DFT results

A15 Mo3Pt, point defect Au_Pt, doped with 25% gold; rev-vdW-DF2; DOS near EF (about ±0.4 eV): 0.880 states/eV per atom